Relaxed structures from a DFT study of a Si vacancy near the interface of SiO2 on Si(001) under 1.5% biaxial tension

They can include metastable forms and reference structures, such as a clean host or a free molecule. Learned potentials proposed many of the starting structures, and made any amorphous part.

A periodic cell (H12O138Si265, charge -1, net moment 1 μB), relaxed in HSE06:
415
Lattice="11.0519 11.0519 0 -11.0519 11.0519 0 0.5807 0.1501 29.684" pbc="T T T"
O -8.188 8.311 0.187
O 2.86 8.31 0.182
O -2.604 2.739 0.292
O -2.598 13.788 0.291
Si 1.703 7.207 0.629
Si 3.985 9.441 0.647
Si 1.706 18.261 0.633
Si -1.741 9.246 0.736
Si -7.066 9.444 0.653
Si -9.73 12.328 0.721
Si 1.319 12.327 0.723
Si -6.578 15.235 0.654
Si 4.464 15.24 0.659
Si -1.745 20.303 0.737
Si -3.456 7.496 0.79
Si -3.69 12.646 0.787
Si 7.355 12.652 0.788
Si -3.455 18.549 0.787
Si -1.485 3.812 0.874
Si -1.481 14.862 0.876
Si 2.886 5.504 1.863
Si -5.375 8.326 1.937
Si 5.676 8.325 1.933
Si 2.885 16.562 1.871
Si -2.605 5.591 1.983
Si 0.099 8.323 1.97
Si -8.192 11.058 1.988
Si 2.861 11.057 1.985
Si -2.603 16.644 1.978
Si 0.097 19.378 1.967
Si -2.617 11.004 2.079
Si 8.427 11.006 2.078
Si -5.292 13.858 2.054
Si 5.752 13.859 2.054
Si 0.062 2.636 2.167
Si 0.066 13.692 2.17
Si 1.521 4.134 3.296
Si -6.748 6.869 3.262
Si 4.306 6.867 3.256
Si -9.579 9.692 3.347
Si 1.476 9.692 3.346
Si -6.76 12.445 3.308
Si 4.291 12.444 3.309
Si 1.521 15.191 3.3
Si -3.977 4.217 3.388
Si -1.183 6.879 3.36
Si -4.092 9.706 3.381
Si 6.957 9.705 3.38
Si -3.971 15.271 3.386
Si -1.184 17.933 3.356
Si -1.263 12.327 3.494
Si 9.784 12.326 3.492
Si -8.153 8.266 4.618
Si 2.904 8.265 4.615
Si -2.632 2.764 4.718
Si -5.409 5.539 4.704
Si 0.175 5.499 4.699
Si -2.642 8.279 4.656
Si -5.427 11.083 4.724
Si 5.624 11.081 4.725
Si -8.148 13.819 4.659
Si -2.627 13.82 4.718
Si 2.903 13.82 4.659
Si -5.405 16.595 4.7
Si 0.172 16.555 4.699
Si -2.642 19.332 4.653
Si 0.146 11.001 4.789
Si 0.14 22.05 4.788
Si -1.221 4.12 6.038
Si -4.013 6.912 6.03
Si 1.551 6.895 6.016
Si -6.805 9.655 6.01
Si 4.251 9.653 6.013
Si -9.526 12.434 6.037
Si 1.532 12.438 6.039
Si -6.776 15.196 6.026
Si -1.219 15.178 6.042
Si 4.271 15.193 6.034
Si -4.01 17.968 6.032
Si 1.543 17.95 6.019
Si -1.272 9.626 6.061
Si 7.024 12.45 6.057
Si -4.027 12.454 6.052
Si -1.275 20.675 6.064
Si 0.143 2.742 7.395
Si -2.625 5.504 7.354
Si 2.91 5.522 7.387
Si -5.408 8.293 7.366
Si 0.139 8.251 7.365
Si 5.65 8.294 7.373
Si -8.167 11.037 7.371
Si -2.64 11.049 7.383
Si 2.89 11.038 7.371
Si 8.409 11.042 7.389
Si -5.399 13.828 7.384
Si 0.147 13.8 7.395
Si 5.647 13.818 7.389
Si -2.623 16.563 7.36
Si 2.898 16.575 7.39
Si 0.131 19.3 7.375
Si 1.529 4.124 8.72
Si -1.236 6.866 8.697
Si 4.291 6.906 8.739
Si -4.035 9.672 8.715
Si 1.504 9.653 8.704
Si 7.02 9.67 8.734
Si -6.784 12.431 8.692
Si -1.248 12.421 8.735
Si 4.276 12.416 8.71
Si 9.799 12.414 8.74
Si -4.001 15.197 8.721
Si 1.523 15.18 8.735
Si 7.046 15.191 8.717
Si -1.242 17.92 8.718
Si 4.274 17.966 8.736
Si 1.494 20.706 8.71
Si 0.14 5.493 10.048
Si -2.634 8.254 10.006
Si -5.422 11.071 10.042
Si -2.645 19.299 10.037
Si 2.885 8.296 10.066
Si 0.135 11.022 10.063
Si 5.629 11.051 10.08
Si -8.13 13.804 10.063
Si -2.633 13.81 10.079
Si 2.92 13.796 10.064
Si 8.402 13.798 10.08
Si 0.128 16.541 10.077
Si -5.368 16.57 10.077
Si 5.672 16.576 10.058
Si 2.874 19.353 10.08
Si 0.131 22.073 10.077
Si -1.25 4.134 11.396
Si -4.005 6.912 11.392
Si 1.533 6.86 11.38
Si 7.052 6.896 11.437
Si -1.271 9.611 11.357
Si 9.773 9.616 11.377
Si -6.811 9.734 11.406
Si 4.264 9.669 11.436
Si -9.509 12.412 11.39
Si -4.059 12.44 11.395
Si 1.551 12.397 11.388
Si 6.988 12.436 11.435
Si -6.745 15.184 11.414
Si -1.253 15.182 11.446
Si 4.314 15.181 11.406
Si 1.511 17.923 11.409
Si -2.7 10.98 12.646
Si 0.154 2.736 12.686
Si -2.637 5.515 12.746
Si 2.972 5.554 12.74
Si 0.092 8.198 12.685
Si -5.398 8.349 12.673
Si 8.344 10.966 12.691
Si 0.177 13.767 12.706
Si 2.953 16.567 12.736
Si 0.071 19.26 12.728
Si 5.618 8.244 12.759
Si -8.155 11.1 12.836
Si 2.895 11.051 12.809
Si -5.378 13.828 12.811
Si 5.644 13.839 12.848
Si -2.639 16.562 12.82
Si -1.258 12.307 13.89
Si 9.762 12.365 13.899
Si 1.539 4.155 13.982
Si 1.505 9.518 13.994
Si 1.584 15.152 14.046
Si 4.335 18.036 14.028
Si 1.459 20.641 14.003
Si -1.285 6.882 14.113
Si 6.978 9.609 14.099
Si -4.074 9.687 14.091
Si 4.442 6.775 14.194
Si -6.768 12.521 14.235
Si 4.262 12.452 14.227
Si -3.988 15.187 14.202
Si 7.071 15.247 14.177
Si -1.268 17.929 14.193
Si 0.035 10.848 15.211
Si 11.041 10.918 15.246
Si 0.164 5.47 15.346
Si 2.919 8.185 15.332
Si -2.497 13.699 15.293
Si 8.522 13.739 15.337
Si -2.69 8.295 15.425
Si 0.23 16.504 15.4
Si 2.873 19.336 15.358
Si 3.116 3.198 15.475
Si -5.226 5.822 15.46
Si 8.279 8.206 15.52
Si 5.662 11.019 15.499
Si -5.363 11.109 15.53
Si 3.078 14.059 15.572
O 4.121 4.441 15.726
O 1.055 11.907 15.937
Si -5.399 16.202 15.872
O 1.052 0.877 15.991
Si -0.771 14.718 16.539
Si -0.772 3.693 16.552
Si 1.687 6.675 16.648
Si 4.107 9.67 16.694
Si -6.939 9.758 16.686
Si -1.515 9.849 16.676
Si 9.473 9.852 16.69
Si 7.378 12.192 16.702
Si 4.256 15.743 16.669
Si 1.821 17.693 16.7
Si -3.581 12.214 16.758
O 2.415 2.781 16.922
Si 0.917 2.122 17.017
Si -4.041 7.21 17.027
Si 0.829 13.077 17.031
O 2.345 13.673 17.037
Si 6.905 7.006 17.091
O -2.541 11.021 17.183
O 8.458 11.052 17.21
O -5.033 15.185 17.178
O 3.045 16.724 17.225
H 3.199 10.587 17.441
H -7.852 10.655 17.449
H -1.183 4.088 17.915
H -1.21 15.113 17.892
O 5.087 15.098 17.918
O 0.961 7.335 17.961
O -1.001 9.091 18.035
O 6.858 13.096 17.966
O 1.068 18.362 17.983
O -0.892 20.189 17.999
O -3.885 13.051 18.135
Si 5.5 8.565 18.178
Si -5.534 8.659 18.151
O 0.493 1.428 18.418
O 0.331 12.325 18.374
Si -4.37 14.569 18.482
Si 6.403 14.499 18.631
O -3.418 4.517 18.657
Si -0.364 7.782 18.747
Si -0.266 18.879 18.731
O -1.417 6.537 18.779
O -1.331 17.656 18.785
Si -2.991 6.084 18.904
O -4.887 9.943 18.973
O 6.1 9.881 19.002
O -3.163 15.557 18.975
Si -2.891 17.177 18.994
O -6.122 7.661 19.327
O 4.849 7.611 19.358
O -5.431 14.425 19.695
Si 0.091 1.304 19.967
Si 0.072 12.301 19.958
O 5.945 14.184 20.134
O 0.109 8.25 20.223
O 9.535 12.227 20.242
O 0.197 19.379 20.201
O -6.161 11.932 20.33
O -1.518 12.251 20.319
Si -5.248 10.603 20.412
O -3.29 6.352 20.493
Si 5.811 10.505 20.47
O 0.701 10.91 20.533
O -10.31 10.974 20.544
O 4.85 11.806 20.521
O 0.754 13.642 20.525
O 0.64 2.648 20.649
O -3.174 17.586 20.564
Si -6.247 13.504 20.732
O -7.79 13.95 20.724
O 3.361 13.941 20.771
Si -6.359 7.87 20.918
Si 4.686 7.793 20.957
Si 4.845 13.362 20.975
O 1.727 5.022 21.147
O -3.857 11.048 21.091
O 7.232 10.986 21.052
O 1.79 16.046 21.113
O -6.061 9.445 21.238
Si 0.027 9.569 21.154
O 3.181 18.432 21.236
Si 0.09 20.673 21.163
O 3.156 7.384 21.302
O 5.068 9.333 21.328
Si 8.77 11.305 21.349
Si 1.915 14.419 21.33
Si 1.866 3.398 21.373
O -1.55 9.862 21.397
O 9.57 9.903 21.44
Si -2.301 11.293 21.376
O 5.653 6.826 21.817
O -5.38 6.962 21.828
Si -3.949 6.229 21.968
Si 2.457 17.214 22.023
Si -3.891 17.322 21.986
Si 2.415 6.167 22.066
O -5.605 13.718 22.207
O -4.078 4.676 22.44
O -3.91 15.75 22.411
O 5.337 13.57 22.505
O 0.761 9.27 22.556
O 0.823 20.344 22.56
O -2.162 11.973 22.825
O 8.841 12.063 22.767
O 1.704 2.956 22.912
O 3.55 5.348 22.87
O 1.672 13.981 22.86
O 3.596 16.426 22.862
O 1.37 6.782 23.129
O -3.126 7.021 23.122
O 1.396 17.835 23.069
Si -4.723 14.604 23.226
O -3.186 18.147 23.192
Si 6.271 14.581 23.357
H 2.15 3.433 23.614
H 2.075 14.47 23.581
Si 0.698 8.135 23.699
Si 0.725 19.177 23.67
O -0.805 18.851 24.006
O -0.822 7.808 24.064
O -3.775 13.602 24.075
Si -2.849 12.283 24.237
Si 8.23 12.314 24.229
O 7.319 13.657 24.177
O -5.667 15.345 24.319
Si 4.045 5.178 24.38
O 5.346 15.36 24.435
Si 4.002 16.242 24.4
Si -2.286 7.321 24.47
Si -2.262 18.409 24.489
O -3.721 10.974 24.699
O 7.372 10.991 24.683
O 4.285 6.628 25.037
O 1.444 8.662 25.017
O 2.755 15.413 25.042
O 1.451 19.662 25.019
O 2.831 4.351 25.083
O 4.218 17.687 25.072
O 9.493 12.593 25.207
O -2.168 5.929 25.308
O -1.626 12.606 25.251
O -2.139 17.012 25.32
O -2.928 8.518 25.377
O 8.197 8.566 25.416
O -5.444 8.908 25.475
O 5.66 8.907 25.459
H -8.139 10.624 25.498
H 2.931 10.655 25.509
Si -4.021 9.691 25.659
Si 7.069 9.715 25.657
O 0.829 2.761 25.883
O 0.806 13.798 25.877
Si 4.737 7.738 26.127
Si -8.808 9.48 26.128
Si 2.263 9.504 26.127
Si -6.349 7.734 26.158
Si -0.671 2.283 26.331
Si 2.108 3.64 26.343
Si -0.694 13.335 26.346
Si 2.078 14.695 26.325
O -1.466 3.663 26.708
Si -1.893 5.238 26.746
O 3.412 8.481 26.71
O -1.46 14.731 26.723
O -7.666 8.477 26.756
Si -1.889 16.306 26.755
O -7.821 13.75 27.024
O 3.224 13.778 26.998
O 7.022 10.372 27.146
O -5.599 15.236 27.125
O 5.463 15.234 27.148
O 5.569 6.883 27.244
O -4.032 10.336 27.156
O 1.199 21.115 27.233
O 1.67 4.817 27.344
O -5.488 6.879 27.252
O 1.229 10.076 27.25
O 1.646 15.872 27.329
O -0.675 6.072 27.45
O -0.447 1.156 27.493
O -0.45 12.202 27.5
O -5.596 12.52 27.481
O 5.425 12.524 27.495
O -0.686 17.14 27.482
O -3.277 5.376 27.572
O -3.284 16.428 27.561
Si -6.37 13.923 27.712
Si 4.663 13.935 27.718
Si -4.873 16.534 27.806
Si 6.186 16.535 27.819
Si 0.227 10.903 28.229
Si 11.275 10.906 28.222
Si -4.802 11.296 28.212
Si 6.238 11.307 28.212
Si 0.62 5.577 28.3
Si 0.619 16.631 28.308
O -0.881 9.878 28.846
O 10.164 9.894 28.852
O 1.443 6.776 29.012
H -3.162 7.391 29.044
O -5.848 10.36 29.028
O 5.205 10.351 29.021
O 1.454 17.823 29.015
H -3.162 18.444 29.041
O -3.72 12.005 29.175
O 7.316 12.018 29.177
O -6.558 14.25 29.287
O 4.459 14.269 29.29
H 2.494 2.355 29.441
O 0.051 4.504 29.353
H 2.479 13.392 29.423
O 0.063 15.551 29.36
O -5.148 16.452 29.406
O 5.909 16.454 29.42
O -10.014 11.402 29.522
O 1.017 11.398 29.543
